{"formula": "CoSnCl6", "sg": "R3", "xc": "rev-vdW-DF2", "formation energy [eV per atom]": -0.93}
{"formula": "hexagonal NiMoP2", "sg": "No. 194", "xc": "PET-OMat-S (machine-learned potential)", "formation energy [eV per atom]": -0.57}
{"formula": "AuCu3-type YIn3", "sg": "Pm-3m", "xc": "DFT (r2SCAN)", "formation energy [eV per atom]": -0.54}
{"formula": "rhombohedral CoPd", "sg": "No. 166", "xc": "DFT (LDA)", "remark": "doubtful: it includes the strain energy of another functional's geometry", "formation energy [eV per atom]": 0.20}